Q: What does LC-ωPBE-D3(BJ)/SMD//B3LYP-D4 with no outer waters give for the aqueous conversion of [Fe(H3SiO4)2(H2O)4] (octahedral, quintet, ligand bound by 2 O, protonated at O ×6) to [Fe(H3SiO4)2(H2O)2] (tetrahedral, quintet, ligand bound by 2 O, protonated at O ×6) (balanced by liquid water; ligand, in any protonation state: silicate) (remark: not checked against measurements)?
A: The standard Gibbs energy change (ΔG°, 25 °C) is -16.0 kJ mol⁻¹.

Q: What does ωB97M-V/SMD//B3LYP-D4 with 12 explicit outer waters and a learned potential's vibrations give for the aqueous conversion of [Ru(C3H2O4)(OH)(H2O)4]⁻ (octahedral, singlet, ligand bound by 1 carboxyl O) to [Ru(C3H2O4)(OH)(H2O)3]⁻ (octahedral, singlet, ligand bound by 2 carboxyl O) (balanced by liquid water; ligand, in any protonation state: malonate) (remark: not checked against measurements; unsure by about 10 kJ/mol)?
A: The standard Gibbs energy change (ΔG°, 25 °C) is 3.0 kJ mol⁻¹.

Task: estimate the PBE0-D3(BJ)/SMD//B3LYP-D4 with no outer waters result for the aqueous conversion of [Y(C6H5O2)(H2O)6]²⁺ (dodecahedral, singlet, ligand bound by 1 phenolic O and 1 phenolic OH, protonated at coordinated phenolic O) to [Y(C6H5O2)(H2O)7]²⁺ (square antiprismatic, singlet, ligand bound by 1 phenolic O, protonated at phenolic O) (balanced by liquid water; ligand, in any protonation state: catecholate) (remark: not checked against measurements).
Answer: standard Gibbs energy change (ΔG°, 25 °C) 10.7 kJ mol⁻¹

Task: estimate the ωB97M-V/SMD//B3LYP-D4 with no outer waters result for the aqueous conversion of [Ce(C3H6NO2)(H2O)6]²⁺ (distorted dodecahedral, doublet, ligand bound by 2 carboxyl O) to [Ce(C3H6NO2)(H2O)7]²⁺ (capped square antiprismatic, doublet, ligand bound by 2 carboxyl O) (balanced by liquid water; ligand, in any protonation state: β-alaninate) (remark: not checked against measurements).
Answer: standard Gibbs energy change (ΔG°, 25 °C) -0.4 kJ mol⁻¹

Q: What does ωB97M-V/SMD//B3LYP-D4 with no outer waters give for the aqueous conversion of [Pd(SO4)(OH)(H2O)2]⁻ (square planar, singlet, ligand bound by 1 sulfuryl O) to [Pd(SO4)(OH)(H2O)]⁻ (square planar, singlet, ligand bound by 2 sulfuryl O) (balanced by liquid water; ligand, in any protonation state: sulfate) (remark: not checked against measurements)?
A: The standard Gibbs energy change (ΔG°, 25 °C) is 2.2 kJ mol⁻¹.

Task: estimate the LC-ωPBE-D3(BJ)/SMD//B3LYP-D4 with no outer waters result for the aqueous conversion of [Co(C6H15NO3)(H2O)2]²⁺ (distorted octahedral, quartet, ligand bound by 3 alcohol OH and 1 amine N, protonated at coordinated alcohol O ×3) to [Co(C6H15NO3)(H2O)5]²⁺ (octahedral, quartet, ligand bound by 1 alcohol O, protonated at alcohol O ×2 and amine N) (balanced by liquid water; ligand, in any protonation state: triethanolamine) (remark: not checked against measurements).
Answer: standard Gibbs energy change (ΔG°, 25 °C) 54.7 kJ mol⁻¹

Q: What does PBE0-D3(BJ)/SMD//B3LYP-D4 with no outer waters give for the aqueous conversion of [Co(C2H2N3)(C2H3N3)(H2O)4]⁺ (octahedral, quartet, ligand bound by 2 ring N, protonated at ring N) to [Co(C2H2N3)(C2H3N3)(H2O)3]⁺ (trigonal bipyramidal, quartet, ligand bound by 2 ring N, protonated at ring N) (balanced by liquid water; ligand, in any protonation state: 1,2,4-triazole) (remark: not checked against measurements)?
A: The standard Gibbs energy change (ΔG°, 25 °C) is 7.8 kJ mol⁻¹.

Q: What does PBE0-D3(BJ)/SMD//B3LYP-D4 with no outer waters give for the aqueous conversion of [Hf(C2O4)(OH)(H2O)4]⁺ (pentagonal bipyramidal, singlet, ligand bound by 2 carboxyl O) to [Hf(C2O4)(OH)(H2O)5]⁺ (dodecahedral, singlet, ligand bound by 2 carboxyl O) (balanced by liquid water; ligand, in any protonation state: oxalate) (remark: not checked against measurements)?
A: The standard Gibbs energy change (ΔG°, 25 °C) is 18.5 kJ mol⁻¹.

Q: What does ωB97M-V/SMD//B3LYP-D4 with no outer waters give for the aqueous conversion of [Bi(SO4)2(H2O)6]⁻ (distorted dodecahedral, singlet, ligand bound by 2 sulfuryl O) to [Bi(SO4)2(H2O)5]⁻ (square antiprismatic, singlet, ligand bound by 3 sulfuryl O) (balanced by liquid water; ligand, in any protonation state: sulfate) (remark: not checked against measurements)?
A: The standard Gibbs energy change (ΔG°, 25 °C) is 2.3 kJ mol⁻¹.

Task: estimate the LC-ωPBE-D3(BJ)/SMD//B3LYP-D4 with no outer waters result for the aqueous conversion of [VO(C2H5O7P2)(OH)(H2O)2]²⁻ (distorted octahedral, doublet, ligand bound by 2 phosphoryl O, protonated at alcohol O and phosphoryl O) to [VO(C2H5O7P2)(OH)(H2O)]²⁻ (square pyramidal, doublet, ligand bound by 2 phosphoryl O, protonated at alcohol O and phosphoryl O) (balanced by liquid water; ligand, in any protonation state: 1-hydroxyethane-1,1-diphosphonate) (remark: not checked against measurements).
Answer: standard Gibbs energy change (ΔG°, 25 °C) 1.1 kJ mol⁻¹

Task: estimate the ωB97M-V/SMD//B3LYP-D4 with no outer waters result for the aqueous conversion of [Ce(H3SiO4)2(H2O)6]²⁺ (dodecahedral, singlet, ligand bound by 2 O, protonated at O ×6) to [Ce(H3SiO4)2(H2O)5]²⁺ (capped octahedral, singlet, ligand bound by 2 O, protonated at O ×6) (balanced by liquid water; ligand, in any protonation state: silicate) (remark: not checked against measurements).
Answer: standard Gibbs energy change (ΔG°, 25 °C) 19.6 kJ mol⁻¹

Q: What does PBE0-D3(BJ)/SMD//B3LYP-D4 with no outer waters give for the aqueous conversion of [Y(C2H6O7P2)(H2O)7]⁺ (capped square antiprismatic, singlet, ligand bound by 2 phosphoryl O, protonated at alcohol O and phosphoryl O ×2) to [Y(C2H6O7P2)(H2O)6]⁺ (square antiprismatic, singlet, ligand bound by 2 phosphoryl O, protonated at alcohol O and phosphoryl O ×2) (balanced by liquid water; ligand, in any protonation state: 1-hydroxyethane-1,1-diphosphonate) (remark: not checked against measurements)?
A: The standard Gibbs energy change (ΔG°, 25 °C) is -17.0 kJ mol⁻¹.

Task: estimate the ωB97M-V/SMD//B3LYP-D4 with 12 explicit outer waters and a learned potential's vibrations result for the aqueous conversion of [Sc(C10H12N2O8)(H2O)]⁻ (pentagonal bipyramidal, singlet, ligand bound by 2 amine N and 4 carboxyl O) to [Sc(C10H12N2O8)(H2O)2]⁻ (dodecahedral, singlet, ligand bound by 2 amine N and 4 carboxyl O) (balanced by liquid water; ligand, in any protonation state: ethylenediaminetetraacetate) (remark: not checked against measurements; unsure by about 10 kJ/mol; a structure keeps a stray imaginary mode).
Answer: standard Gibbs energy change (ΔG°, 25 °C) 15.0 kJ mol⁻¹

Q: What does PBE0-D3(BJ)/SMD//B3LYP-D4 with no outer waters give for the aqueous conversion of [Ag(NO3)2(H2O)2]⁻ (roughly seesaw, singlet, ligand bound by 2 O) to [Ag(NO3)2]⁻ (linear, singlet, ligand bound by 2 O) (balanced by liquid water; ligand, in any protonation state: nitrate) (remark: not checked against measurements)?
A: The standard Gibbs energy change (ΔG°, 25 °C) is -15.4 kJ mol⁻¹.

Task: estimate the ωB97M-V/SMD//B3LYP-D4 with no outer waters result for the aqueous conversion of [NbO(C2H3O2)(C2H4O2)(OH)2(H2O)] (distorted octahedral, singlet, ligand bound by 2 carboxyl O, protonated at carboxyl O) to [NbO(C2H3O2)(C2H4O2)(OH)2] (octahedral, singlet, ligand bound by 3 carboxyl O, protonated at carboxyl O) (balanced by liquid water; ligand, in any protonation state: acetate) (remark: not checked against measurements).
Answer: standard Gibbs energy change (ΔG°, 25 °C) 2.9 kJ mol⁻¹

Q: What does r2SCAN-D4/SMD//B3LYP-D4 with no outer waters give for the aqueous conversion of [Y(C6H4O7)(H2O)5]⁻ (dodecahedral, singlet, ligand bound by 1 alcohol O and 2 carboxyl O) to [Y(C6H5O7)(OH)(H2O)3]⁻ (capped trigonal prismatic, singlet, ligand bound by 1 alcohol OH and 2 carboxyl O, protonated at coordinated alcohol O) (balanced by liquid water; ligand, in any protonation state: citrate) (remark: not checked against measurements)?
A: The standard Gibbs energy change (ΔG°, 25 °C) is -2.6 kJ mol⁻¹.

Q: What does r2SCAN-D4/SMD//B3LYP-D4 with no outer waters give for the aqueous conversion of [Cd(SO4)2(H2O)4]²⁻ (octahedral, singlet, ligand bound by 2 sulfuryl O) to [Cd(SO4)2(H2O)3]²⁻ (octahedral, singlet, ligand bound by 3 sulfuryl O) (balanced by liquid water; ligand, in any protonation state: sulfate) (remark: not checked against measurements)?
A: The standard Gibbs energy change (ΔG°, 25 °C) is 11.0 kJ mol⁻¹.

Q: What does PBE0-D3(BJ)/SMD//B3LYP-D4 with no outer waters give for the aqueous conversion of [Ce(C2H5O7P2)(H2O)6] (dodecahedral, doublet, ligand bound by 2 phosphoryl O, protonated at alcohol O and phosphoryl O) to [Ce(C2H5O7P2)(H2O)5] (capped trigonal prismatic, doublet, ligand bound by 2 phosphoryl O, protonated at alcohol O and phosphoryl O) (balanced by liquid water; ligand, in any protonation state: 1-hydroxyethane-1,1-diphosphonate) (remark: not checked against measurements)?
A: The standard Gibbs energy change (ΔG°, 25 °C) is -2.5 kJ mol⁻¹.

Task: estimate the ωB97M-V/SMD//B3LYP-D4 with no outer waters result for the aqueous conversion of [Fe(C6H19N4)(OH)(H2O)2]³⁺ (distorted octahedral, sextet, ligand bound by 3 amine N, protonated at amine N) to [Fe(C6H19N4)(OH)(H2O)2]³⁺ (octahedral, doublet, ligand bound by 3 amine N, protonated at amine N) (ligand, in any protonation state: triethylenetetramine) (remark: not checked against measurements).
Answer: standard Gibbs energy change (ΔG°, 25 °C) 32.4 kJ mol⁻¹

Q: What does r2SCAN-D4/SMD//B3LYP-D4 with no outer waters give for the aqueous conversion of [Y(C3H3O4)(H2O)7]²⁺ (square antiprismatic, singlet, ligand bound by 1 carboxyl O, protonated at carboxyl O) to [Y(C3H3O4)(H2O)8]²⁺ (tricapped trigonal prismatic, singlet, ligand bound by 1 carboxyl O, protonated at carboxyl O) (balanced by liquid water; ligand, in any protonation state: malonate) (remark: not checked against measurements)?
A: The standard Gibbs energy change (ΔG°, 25 °C) is 18.6 kJ mol⁻¹.

Q: What does ωB97M-V/SMD//B3LYP-D4 with 12 explicit outer waters and a learned potential's vibrations give for the aqueous conversion of [Bi(C2H4NO2)(OH)(H2O)4]⁺ (capped trigonal prismatic, singlet, ligand bound by 1 amine N and 1 carboxyl O) to [Bi(C2H4NO2)(OH)(H2O)3]⁺ (pentagonal pyramidal, singlet, ligand bound by 1 amine N and 1 carboxyl O) (balanced by liquid water; ligand, in any protonation state: glycinate) (remark: not checked against measurements; unsure by about 10 kJ/mol)?
A: The standard Gibbs energy change (ΔG°, 25 °C) is 6.0 kJ mol⁻¹.

Q: What does ωB97M-V/SMD//B3LYP-D4 with no outer waters give for the aqueous conversion of [Ti(C6H6O7)(OH)(H2O)2]⁺ (distorted octahedral, singlet, ligand bound by 1 alcohol O and 2 carboxyl O, protonated at carboxyl O ×2) to [Ti(C6H7O7)(OH)2(H2O)2]⁺ (octahedral, singlet, ligand bound by 1 alcohol OH and 1 carboxyl O, protonated at carboxyl O ×2 and coordinated alcohol O) (balanced by liquid water; ligand, in any protonation state: citrate) (remark: not checked against measurements)?
A: The standard Gibbs energy change (ΔG°, 25 °C) is 17.7 kJ mol⁻¹.

Task: estimate the LC-ωPBE-D3(BJ)/SMD//B3LYP-D4 with no outer waters result for the aqueous conversion of [Ce(C4H5NO4)(H2O)6]⁺ (tricapped trigonal prismatic, doublet, ligand bound by 1 amine N and 2 carboxyl O) to [Ce(C4H6NO4)(OH)(H2O)5]⁺ (square antiprismatic, doublet, ligand bound by 2 carboxyl O, protonated at amine N) (balanced by liquid water; ligand, in any protonation state: iminodiacetate) (remark: not checked against measurements; a structure keeps a stray imaginary mode).
Answer: standard Gibbs energy change (ΔG°, 25 °C) 32.5 kJ mol⁻¹

Q: What does r2SCAN-D4/SMD//B3LYP-D4 with no outer waters give for the aqueous conversion of [Mn(C2H4NO2)2(H2O)2] (distorted octahedral, sextet, ligand bound by 2 amine N and 2 carboxyl O) to [Mn(C2H4NO2)2(H2O)3] (octahedral, sextet, ligand bound by 1 amine N and 2 carboxyl O) (balanced by liquid water; ligand, in any protonation state: glycinate) (remark: not checked against measurements)?
A: The standard Gibbs energy change (ΔG°, 25 °C) is 12.0 kJ mol⁻¹.

Q: What does LC-ωPBE-D3(BJ)/SMD//B3LYP-D4 with no outer waters give for the aqueous conversion of [Hf(C2H2O3)(H2O)6]²⁺ (dodecahedral, singlet, ligand bound by 1 alcohol O and 1 carboxyl O) to [Hf(C2H3O3)(OH)(H2O)5]²⁺ (dodecahedral, singlet, ligand bound by 1 alcohol OH and 1 carboxyl O, protonated at coordinated alcohol O) (balanced by liquid water; ligand, in any protonation state: glycolate) (remark: not checked against measurements)?
A: The standard Gibbs energy change (ΔG°, 25 °C) is 3.5 kJ mol⁻¹.

Q: What does PBE0-D3(BJ)/SMD//B3LYP-D4 with no outer waters give for the aqueous conversion of [As(H2PO4)2(OH)4]⁻ (octahedral, singlet, ligand bound by 2 phosphoryl O, protonated at phosphoryl O ×4) to [AsO(HPO4)(H2PO4)(OH)]⁻ (tetrahedral, singlet, ligand bound by 2 phosphoryl O, protonated at phosphoryl O ×3) (balanced by liquid water; ligand, in any protonation state: phosphate) (remark: not checked against measurements)?
A: The standard Gibbs energy change (ΔG°, 25 °C) is -2.1 kJ mol⁻¹.

Q: What does LC-ωPBE-D3(BJ)/SMD//B3LYP-D4 with no outer waters give for the aqueous conversion of [MoO2(C4H4O5)(OH)(H2O)]⁻ (distorted octahedral, singlet, ligand bound by 1 alcohol O and 1 carboxyl O, protonated at carboxyl O) to [MoO2(C4H4O5)(OH)]⁻ (trigonal bipyramidal, singlet, ligand bound by 1 alcohol O and 1 carboxyl O, protonated at carboxyl O) (balanced by liquid water; ligand, in any protonation state: L-malate) (remark: not checked against measurements)?
A: The standard Gibbs energy change (ΔG°, 25 °C) is -6.9 kJ mol⁻¹.

Q: What does PBE0-D3(BJ)/SMD//B3LYP-D4 with no outer waters give for the aqueous conversion of [CrO2(C3H3O4)(OH)] (tetrahedral, singlet, ligand bound by 1 carboxyl O, protonated at carboxyl O) to [CrO3(C3H4O4)] (tetrahedral, singlet, ligand bound by 1 carboxyl O, protonated at carboxyl O ×2) (balanced by liquid water; ligand, in any protonation state: malonate) (remark: not checked against measurements)?
A: The standard Gibbs energy change (ΔG°, 25 °C) is 7.1 kJ mol⁻¹.

Q: What does LC-ωPBE-D3(BJ)/SMD//B3LYP-D4 with no outer waters give for the aqueous conversion of [TiO(C2H4NO2)2(OH)]⁻ (distorted octahedral, singlet, ligand bound by 2 amine N and 2 carboxyl O) to [Ti(C2H4NO2)2(OH)3]⁻ (octahedral, singlet, ligand bound by 2 amine N and 1 carboxyl O) (balanced by liquid water; ligand, in any protonation state: glycinate) (remark: not checked against measurements)?
A: The standard Gibbs energy change (ΔG°, 25 °C) is 30.5 kJ mol⁻¹.

Task: estimate the r2SCAN-D4/SMD//B3LYP-D4 with no outer waters result for the aqueous conversion of [La(C2H3O2)(OH)(H2O)7]⁺ (capped square antiprismatic, singlet, ligand bound by 1 carboxyl O) to [La(C2H3O2)(OH)(H2O)4]⁺ (pentagonal bipyramidal, singlet, ligand bound by 2 carboxyl O) (balanced by liquid water; ligand, in any protonation state: acetate) (remark: not checked against measurements).
Answer: standard Gibbs energy change (ΔG°, 25 °C) -2.1 kJ mol⁻¹

Q: What does ωB97M-V/SMD//B3LYP-D4 with no outer waters give for the aqueous conversion of [Ba(C6H5O2)(H2O)8]⁺ (capped square antiprismatic, singlet, ligand bound by 1 phenolic O, protonated at phenolic O) to [Ba(C6H5O2)(H2O)7]⁺ (dodecahedral, singlet, ligand bound by 1 phenolic O, protonated at phenolic O) (balanced by liquid water; ligand, in any protonation state: catecholate) (remark: not checked against measurements)?
A: The standard Gibbs energy change (ΔG°, 25 °C) is -9.3 kJ mol⁻¹.

Task: estimate the LC-ωPBE-D3(BJ)/SMD//B3LYP-D4 with no outer waters result for the aqueous conversion of [Ce(C3H2O4)2(H2O)4] (square antiprismatic, singlet, ligand bound by 4 carboxyl O) to [Ce(C3H2O4)2(H2O)3] (capped trigonal prismatic, singlet, ligand bound by 4 carboxyl O) (balanced by liquid water; ligand, in any protonation state: malonate) (remark: not checked against measurements).
Answer: standard Gibbs energy change (ΔG°, 25 °C) 0.2 kJ mol⁻¹